vertical GaS/In2Se3-oct heterostructure of monolayers
functional: r²SCAN+rVV10 with HSE06 band edges
electron barrier from the lower sheet into the upper: 1.798 eV

vertical Mo<sub>0.75</sub>W<sub>0.25</sub>S<sub>2</sub>/MoSe<sub>2</sub> heterostructure of monolayers
functional: r²SCAN+rVV10 with HSE06 band edges
electron barrier from the lower sheet into the upper: -0.271 eV

vertical BiOBr/GaS heterostructure of monolayers
functional: r²SCAN+rVV10 with HSE06 band edges
electron barrier from the lower sheet into the upper: -1.326 eV

In2Se3-tet on Mo0.25W0.75Te2
functional: r²SCAN+rVV10 with HSE06 band edges
electron barrier from the lower sheet into the upper: -0.352 eV

vertical TiNBr/MoSeS heterostructure of monolayers
functional: r²SCAN+rVV10 with HSE06 band edges
electron barrier from the lower sheet into the upper: -0.981 eV

ZrSSe on MoTe2
functional: r²SCAN+rVV10 with HSE06 band edges
remark: unreliable, as it has next to no gap
electron barrier from the lower sheet into the upper: -1.088 eV

vertical arsenene/ZrNI heterostructure of monolayers
functional: r²SCAN+rVV10 with HSE06 band edges
electron barrier from the lower sheet into the upper: 0.697 eV

vertical Mo<sub>0.75</sub>W<sub>0.25</sub>Se<sub>2</sub>/ZrS<sub>2</sub> heterostructure of monolayers
functional: r²SCAN+rVV10 with HSE06 band edges
electron barrier from the lower sheet into the upper: 1.193 eV

vertical ZrNBr/BiI<sub>3</sub> heterostructure of monolayers
functional: r²SCAN+rVV10 with HSE06 band edges
electron barrier from the lower sheet into the upper: 0.220 eV

Sb2Te2Se on InSe
functional: r²SCAN+rVV10 with HSE06 band edges
electron barrier from the lower sheet into the upper: -0.411 eV

MoTeS on HfSeS
functional: r²SCAN+rVV10 with HSE06 band edges
electron barrier from the lower sheet into the upper: -0.017 eV

WSeS on PtSTe
functional: r²SCAN+rVV10 with HSE06 band edges
electron barrier from the lower sheet into the upper: -0.173 eV